Task: estimate the r2SCAN result for Zn2ZrO4 (C2/m).
Answer: total magnetic moment per atom 0.00 μ_B/atom

Task: estimate the Meep, on r2SCAN with the gap of HSE06 result for Al2Mo3O12 (Pbcn) (gap: HSE06, wavelength: 200, period: 100, width: 30, height: 150).
Answer: wire-grid PER at 200 nm 36.2 dB and optical transmission through the wire-grid polarizer (WGP) at 200 nm 27 %

Task: estimate the r2SCAN result for ZnAl4As4S (R3m, rhombohedral).
Answer: modulus of rigidity 43 GPa and modulus of elasticity in tension 108 GPa

Q: What does G0W0 from r2SCAN, with spin-orbit coupling where it matters, at 300 K give for zinc-blende MgSe (F-43m)?
A: The DOS mass of holes m_dh from G0W0 quasiparticle bands is 2.02 m_0.

Q: What does r2SCAN+rVV10 give for SnSi2S6 (C2/c, monoclinic)?
A: The κ_L along the highest-κ direction at 300 K (r2SCAN, BTE) is 3.13 W m⁻¹ K⁻¹.

Q: What does r2SCAN's bands fitted to HSE06's (without spin-orbit coupling) give for NbI2Cl2 (Immm, orthorhombic) (temperature: 900, bands: hse06, carriers: holes, doping: 19)?
A: The input band gap at the HSE06 level is 1.85 eV.

Q: What does r2SCAN give for Cd2Ge3O8 (C2/m, monoclinic)?
A: The ρ is 6.41 g/cm3, the E_hull (compound itself excluded from the hull) is -4 meV atom⁻¹ and the cohesion energy is 4.50 eV/atom.

Q: What does r2SCAN+rVV10 give for Pd4Au3Ga (I4/mmm, tetragonal)?
A: The total magnetic moment per atom is 0.00 μ_B/atom.

Task: estimate the r2SCAN+rVV10 result for InGeSe (R-3m, rhombohedral).
Answer: mean atomic volume 27.3 A^3/atom

Q: What does Boltzmann equation in r2SCAN give for Cu2CdGeTe3S (Cm, monoclinic)?
A: The off-diagonal fraction κ_OD/κ_L at 300 K (BTE, r2SCAN) is 1.75 %, the lattice thermal conductivity anisotropy ratio κ_max/κ_min at 300 K (BTE, r2SCAN) is 1.26, the lattice contribution to the thermal conductivity along the least conducting axis at 300 K, calculated by solving the BTE with the r²SCAN functional is 3.34 W m⁻¹ K⁻¹, the average phonon broadening relative to mode frequency at 300 K from the BTE with the r2SCAN functional is 2.03 % and the avg. lattice thermal conductivity (LTC) at 300 K with the r2SCAN meta-GGA is 3.82 W m⁻¹ K⁻¹.

Task: estimate the Meep, on r2SCAN result for La5Si3O (I4/mcm).
Answer: wire-grid PER at 365 nm 23.4 dB and optical transmission through the wire-grid polarizer (WGP) at 365 nm 65 %

Q: What does HSE06 give for SnSi2O6 (C2/c, monoclinic)?
A: The computed minimum direct band gap is 5.06 eV and the computed fundamental gap including spin–orbit effects is 4.95 eV.

Task: estimate the HSE06 result for SrFeTeO6 (C2, monoclinic).
Answer: computed minimum direct band gap 2.20 eV and computed fundamental gap including spin–orbit effects 2.04 eV

Task: estimate the r2SCAN result for LaAu2Al3 (P6/mmm, hexagonal).
Answer: electrical resistivity of a square nanowire 8 nm wide at 300 K (r2SCAN) 25.7 μΩ-cm

Task: estimate the HSE06 result for Mg2Ge3O8 (C2/m).
Answer: mean atomic volume 10.3 A^3/atom

Task: estimate the HSE06 result for SrCa3Sn4O12 (Pm, monoclinic).
Answer: computed minimum direct band gap 4.14 eV, ρ 5.78 g/cm3 and E_hull (compound itself excluded from the hull) 8 meV atom⁻¹

Q: What does r2SCAN give for the Ni3PtAl4(1 0 4) surface (P4/mmm, tetragonal) (treated as non-magnetic)?
A: The vacuum work function is 4.84 eV.

Q: What does r2SCAN give for Ta3VO8 (Cm, monoclinic)?
A: The minimum plasma frequency over polarization directions is 0.14 eV, the intermediate-to-maximum principal plasma frequency ratio is 0.39, the integrated solar absorptance A_sol of an optically flat surface is 72 %, the visible light transmission (VLT) at 10 nm film thickness is 71 %, the Q_LSP (−ε′/ε″) at 633 nm is 0.00 and the optical reflectivity at a wavelength of 633 nm is 27 %.

Task: estimate the r2SCAN result for La2Te (R-3m).
Answer: bulk modulus B 34 GPa

Task: estimate the r2SCAN result for rhombohedral LaCuO3.
Answer: computed band gap E_g 0.45 eV

In the lab, Fe2TiO5 (pseudobrookite, Cmcm) shows a density of 4.36 g/cm³.
Task: estimate the r2SCAN result for iron(III) titanate (Fe2TiO5) (Cmc21, orthorhombic).
Answer: ρ 4.40 g/cm3, E_hull (compound itself excluded from the hull) 26 meV atom⁻¹ and cohesion energy 5.79 eV/atom

Task: estimate the HSE06 result for Rb4HfS4 (I-42m, tetragonal).
Answer: computed band gap E_g 3.31 eV

Q: What does r2SCAN give for the ZrFeCo(1 1 2) surface (Imma, orthorhombic)?
A: The surface formation energy is 2.39 J/m².

Task: estimate the r2SCAN result for the (312) surface of HfW7 (P4/mmm).
Answer: surface formation energy 3.51 J/m²

Task: estimate the r2SCAN result for the DyCd2(10-11) surface (P6/mmm, hexagonal).
Answer: vacuum work function 3.68 eV

Task: estimate the r2SCAN result for Al2GeTe (I-42d, tetragonal).
Answer: r2SCAN BTE lattice thermal conductivity along c at 300 K 21.46 W m⁻¹ K⁻¹

Task: estimate the r2SCAN result for SrLa2Ga6 (P6/mmm).
Answer: bulk modulus B 63 GPa

Q: What does r2SCAN give for the Ni2PtGa(2 1 2) surface (P4/mmm, tetragonal)?
A: The vacuum work function is 4.66 eV.

Q: What does r2SCAN+rVV10 give for Cd2GeTe4 (I-4, tetragonal)?
A: The computed band gap E_g is 0.90 eV.

Q: What does r2SCAN give for CuMnGaSe3 (Cc, monoclinic) (temperature: 300) (remark: without scattering by spins)?
A: The κ_L along the highest-κ direction at 300 K (r2SCAN, BTE) is 4.97 W m⁻¹ K⁻¹, the κ_L (avg., isotopically pure, 300 K, r2SCAN-BTE) is 4.63 W m⁻¹ K⁻¹, the lattice thermal conductivity along the a axis at 300 K from the Boltzmann transport equation with r2SCAN is 4.78 W m⁻¹ K⁻¹, the lattice thermal conductivity along the b axis at 300 K (BTE, r2SCAN) is 4.32 W m⁻¹ K⁻¹ and the r2SCAN BTE lattice thermal conductivity along c at 300 K is 4.85 W m⁻¹ K⁻¹.

Q: What does r2SCAN+U give for Pr2NiO4 (I4/mmm, tetragonal) (remark: 4f moments left out)?
A: The total magnetic moment per atom is 0.00 μ_B/atom.

Q: What does r2SCAN+U give for CuHgMn2O6 (C2/m)?
A: The mean atomic volume is 14.3 A^3/atom.